Simulation summary

According to SevenNet-l3i5 (machine-learned potential), IrMoO₅ (iridium molybdenum oxide) (Amm2) (-1.5% biaxial strain in the (001) plane) has an energy relative to the unstrained structure of 10.02 meV/atom and a mean in-plane normal stress in the tension-positive convention of -8.230 GPa.

At the r2SCAN meta-GGA level, NiSc intermetallic (Pm-3m) (+1.5% biaxial strain in the (001) plane) (remark: without LO-TO splitting) shows a highest optical phonon frequency at Γ of 197 cm^-1.

At the DFT (PBEsol) level, NbMoCo₄ intermetallic (F-43m) (-1.2% biaxial strain in the (001) plane) shows an electronic density of states near the Fermi level (within about 0.2 eV) of 1.767 states/eV per atom, an energy relative to the unstrained structure of 4.618 meV/atom and a mean in-plane normal stress in the tension-positive convention of -5.179 GPa.

According to EAM (force field), Ta₄MoWCo₂ intermetallic (P4/mmm) has an atomic volume of 15.9 A^3/atom.

At the PET-OMat-S (machine-learned potential) level, K2BaGeO4 (I-4) (at 6 GPa) shows an atomic volume of 17.8 A^3/atom.

According to DFT (PBE), BaMg₂FeCu₈ intermetallic (P6₃/mmc) has a theoretical lowest unoccupied minus highest occupied band energy on the Brillouin-zone sampling grid (can exceed the band gap, 0 if smaller than 0.1 eV) of 0.00 eV.

At the DFT-LDA level, HgZnSSe (R3m) (+3% biaxial strain in the (0001) plane, other dimensions held) shows an energy relative to the unstrained structure of 16.94 meV/atom and a mean in-plane normal stress in the tension-positive convention of 3.680 GPa.

According to optB88-vdW, Sr2AlNbO6 (P4/mmm) has an atomic volume of 12.3 A^3/atom.

At the DFT (PBEsol) level, K₃FeF₆ (potassium iron fluoride) (Fm-3m) shows an atomic volume of 17.0 A^3/atom.

At the HSE06 hybrid DFT level, Cd₂SSe (P3m1) shows a theoretical band-gap energy of 1.78 eV.

According to SevenNet-0 (machine-learned potential), Nb₄AsP₃ (C2) has an atomic volume of 16.7 A^3/atom.

At the DFT (PBEsol) level, ScIn₂AlO₆ (scandium indium aluminum oxide) (R3) (at 10 GPa) shows a (V − V0)/V0 of -4.833 %.

At the DFT (PBE) level, RhCoPt₂ intermetallic (P4/mmm) shows a largest local magnetic moment (spin contribution) of 1.940 Bohr magnetons.

At the DFT (PBE) level, Li₂CuBi intermetallic (Fm-3m) shows an electronic density of states near the Fermi level (within about 0.2 eV) of 0.343 states/eV per atom, a mean magnitude of the group velocity on the Fermi surface of 7.026 10⁵ m/s, a c11 of 44.33 GPa, a c12 of 44.19 GPa and a c44 of 41.71 GPa.

At the PET-OMAD-S (machine-learned potential) level, Ag₄BN₂Cl (P4/mmm) shows an atomic volume of 15.4 A^3/atom.

According to HSE06 hybrid DFT, ScTaCl₈ (scandium tantalum chloride) (P2) (+2% biaxial strain in the (001) plane) has a theoretical direct band gap of 3.226 eV.

According to DFT (PBEsol), Ba₂NBr (R-3m) has a unit cell dimension a of 4.110 angstrom, a lattice parameter c of 23.58 angstrom, a mass per unit volume of 5.323 g/cm3 and a nearest-neighbor distance averaged over all atoms of 2.948 angstrom.

At the GW (G₀W₀@PBE) level, HgZnS₂ (mercury zinc sulfide) (P3m1) shows a theoretical band-gap energy of 1.06 eV.

At the HSEsol level, Sn₂ZrTiO₆ (tin zirconium titanium oxide) (Amm2) shows a theoretical direct band gap of 2.694 eV.

According to DFT-LDA, Tl₂Ga₂Se₃Te (P3m1) (remark: doubtful: it includes the strain energy of another functional's geometry) has a formation energy from the elements of -0.27 eV per atom.

At the PW91 level, Pt2Si (P-62m) (+1.2% biaxial strain in the (0001) plane) shows an electronic density of states near the Fermi level (within about 0.2 eV) of 0.202 states/eV per atom, an energy relative to the unstrained structure of 1.770 meV/atom and a mean in-plane normal stress in the tension-positive convention of 1.940 GPa.

At the DFT (PBE) level, GaAlO₃ (gallium aluminum oxide) (Cm) shows an electron band mass of 0.31 m_0.

According to r2SCAN meta-GGA, In₃Te₄ (indium telluride) (Fd-3m) has a mass per unit volume of 5.877 g/cm3, a nearest-neighbor distance averaged over all atoms of 2.904 angstrom, a unit cell dimension a of 12.46 angstrom and a d_avg (In site to first-shell neighbours) of 2.983 angstrom.

At the HSE06 hybrid DFT level, BaSrTiZrO₆ (F-43m) shows a theoretical direct band gap of 3.888 eV.

According to DFT (PBE), Mn₃PdSb₁₂ (manganese palladium antimonide) (P-1) has a largest local magnetic moment (spin contribution) of 2.440 Bohr magnetons.

At the SevenNet-0 (machine-learned potential) level, MoReC₂Se₂ (P2/m) (remark: doubtful: it relaxed to a cell whose proportions differ from the given one's by over 8%) shows a shear modulus (VRH average) of 34.35 GPa and an aggregate Young's modulus Y (VRH) of 95.89 GPa.

At the GFN1-xTB (tight binding) level, SnSi₅C₆ (R3) (-2.25% uniaxial strain along [1-100], other dimensions held) shows a theoretical direct band gap of 2.786 eV.

At the MS2 level, SrHg₂SnO₅ (strontium mercury tin oxide) (P3m1) (remark: doubtful: it includes the strain energy of another functional's geometry) shows a formation energy from the elements of -1.06 eV per atom.

According to r²SCAN+D3(BJ), moschelite (mercurous iodide) (at 1 GPa) has a mh* (harmonic average over directions) of 0.472 m_0.

According to DFT (PBEsol), CdAgPO₄ (Cmcm) has a unit cell dimension a of 5.567 angstrom, a cell parameter along the b axis of 9.044 angstrom, a lattice parameter c of 6.876 angstrom, a mass per unit volume of 6.049 g/cm3, a nearest-neighbor distance averaged over all atoms of 1.757 angstrom and a minimum distance from P to its nearest neighbors of 1.541 angstrom.

At the r²SCAN+rVV10 level, GaB₅N₅P (P3m1) shows an electronic density of states near the Fermi level (within about 0.4 eV) of 0.130 states/eV per atom.

At the GFN1-xTB (tight binding) level, HfTi₃O₈ (hafnium titanium oxide) (Cm) shows an atomic volume of 11.3 A^3/atom.